Simulation summary

[HSE06] rutile (TiO2), Ru_{Ti}, charge +2, spin 1, about C2 symmetry, nucleus: Ru with 6 O at 1.80 to 2.07 Å, part of the defect and with the most spin (remark: transition-metal guests' couplings missed their lab check; the orbital term is left out, and may be large): isotropic ¹⁰¹Ru hyperfine coupling a = 70.5 MHz, axial ¹⁰¹Ru hyperfine coupling b (A∥ = a + 2b) = -14.9 MHz